r2SCAN+rVV10 predicts that HgCd3Te4 (space group P-43m) has a formation energy from the elements of -0.43 eV/atom.
DFT-r2SCAN gives W2Be (space group I4/mcm, no. 140) a formation energy from the elements of -0.10 eV/atom.
DFT-r2SCAN gives NbV2C2 (space group R-3m, no. 166) a formation energy from the elements of -0.57 eV/atom.
DFT-r2SCAN gives Ni15Zn4Al (space group P4/mmm, no. 123) a formation energy from the elements of -0.17 eV/atom.
In the lab, SnO2 (rutile, P42/mnm) shows a formation enthalpy of -138.8 kcal/mol. DFT-r2SCAN predicts that scrutinyite-type SnO2 has a formation energy from the elements of -1.85 eV/atom.
DFT-r2SCAN gives Mg7RuBe8Si16P32 (space group P1, no. 1) a formation energy from the elements of -0.41 eV/atom.
DFT-r2SCAN gives Zr36Pb12SiO12 (space group P1) (no spin) a formation energy from the elements of -1.24 eV/atom.
DFT-r2SCAN predicts that YPdGa2 (space group Cmcm, no. 63) has a formation energy from the elements of -0.86 eV/atom.